Q: What does PET-OMAD-S (machine-learned potential) give for B1 Ca1 N1 Pt1 (space group P4/nmm, No. 129)?
A: The K0 is 147 GPa.

Task: estimate the MACE-MPA-0+D3(BJ) (machine-learned potential) result for Br6 Cs2 Hg1 Sn1 (space group R-3, No. 148).
Answer: K0 25 GPa

Q: What does GFN1-xTB (tight binding) give for ordered In0.2Ga0.8As (space group R3m, No. 160)?
A: The K0 is 58 GPa.

Task: estimate the SevenNet-l3i5 (machine-learned potential) result for Ta8SiC3 (space group P-3m1).
Answer: K0 206 GPa

Q: What does SevenNet-l3i5 (machine-learned potential) give for CuGaSn (space group F-43m)?
A: The K0 is 64 GPa.

Q: What does DFT-PBEsol give for B2 Ba2 Ca1 S6 (space group C2/m, No. 12)?
A: The K0 is 43 GPa.

Q: What does DFT-PBEsol give for Cu1 Ga1 Sc1 Ti1 (space group P4mm, No. 99)?
A: The K0 is 110 GPa.

Task: estimate the vdW-DF3-opt2 result for Au1 Sb1 Sr2 (space group Amm2, No. 38).
Answer: K0 40 GPa

Q: What does DFT-PBEsol give for Fe1 Ir2 Mn1 (space group I-4m2, No. 119) (remark: doubtful)?
A: The K0 is 277 GPa.

Task: estimate the DFT-PBEsol result for B1 Br1 Cd2 Cl1 O3 Rb1 (space group R3, No. 146).
Answer: K0 23 GPa

Task: estimate the SevenNet-l3i5+D3(BJ) (machine-learned potential) result for Cu1 O3 Ta1 (space group R-3c, No. 167).
Answer: K0 220 GPa

Task: estimate the SevenNet-0 (machine-learned potential) result for YCd2BiO6 (space group R3).
Answer: K0 124 GPa

Task: estimate the DFT (LDA) result for LiRhS2 (space group P-3m1).
Answer: K0 81 GPa

Task: estimate the rVV10 result for ordered GaTe0.25Se0.5S0.25 (space group Pm, No. 6).
Answer: K0 29 GPa

Task: estimate the DFT-PBEsol result for Ba4MgZn (space group P4/mmm).
Answer: K0 14 GPa

Q: What does DFT-PBEsol give for Bi1 La1 O6 Sr2 (space group R-3, No. 148)?
A: The K0 is 107 GPa.

Task: estimate the DFT-PBEsol result for Au1 Ba2 Lu1 O6 (space group Fm-3m, No. 225).
Answer: K0 148 GPa

Q: What does DFT-PBEsol give for C3 Ge1 Si3 Sn1 (space group R3m, No. 160)?
A: The K0 is 141 GPa.

Task: estimate the SevenNet-0 (machine-learned potential) result for Fe1 Ga1 (space group Pm-3m, No. 221).
Answer: K0 113 GPa

Task: estimate the DFT-PBEsol result for C3 Hf2 Mo1 (space group P-3m1, No. 164).
Answer: K0 285 GPa

Q: What does hybrid DFT (HSE06) give for Bi1 Ni1 Sc2 (space group Amm2, No. 38)?
A: The K0 is 86 GPa.

Q: What does DFT-PBEsol give for Ag1 Ba1 Pd1 Sr1 (space group Amm2, No. 38)?
A: The K0 is 33 GPa.

Task: estimate the MACE-MPA-0 (machine-learned potential) result for N4 Nb1 Ti1 W2 (space group Pmm2, No. 25).
Answer: K0 379 GPa

Task: estimate the MACE-MPA-0 (machine-learned potential) result for Ag2 O4 Rb2 Th1 (space group C2/m, No. 12).
Answer: K0 47 GPa

Q: What does PET-OMAD-S (machine-learned potential) give for Ga5P4As (space group Imm2)?
A: The K0 is 75 GPa.

Task: estimate the AM05 result for Co1 Ge1 Sn1 (space group F-43m, No. 216).
Answer: K0 122 GPa

Q: What does DFT-PBEsol give for ordered GeSe0.25Te0.75 (space group P4/mmm, No. 123)?
A: The K0 is 57 GPa.

Task: estimate the MACE-MPA-0 (machine-learned potential) result for Ge1 Ir1 (space group P2_13, No. 198).
Answer: K0 214 GPa

Q: What does DFT-PBEsol give for Ti2TaSn (space group Fm-3m)?
A: The K0 is 150 GPa.

Task: estimate the DFT-PBEsol result for Hf1 Pt4 W1 (space group Pmmm, No. 47).
Answer: K0 271 GPa

Q: What does PET-OMAD-S (machine-learned potential) give for Cd4SSe3 (space group P-4m2)?
A: The K0 is 53 GPa.

Q: What does MACE-MPA-0+D3(BJ) (machine-learned potential) give for C2 O3 Sb1 (space group C2/m, No. 12) (remark: doubtful: it relaxed to a cell whose proportions differ from the given one's by over 8%)?
A: The K0 is 22 GPa.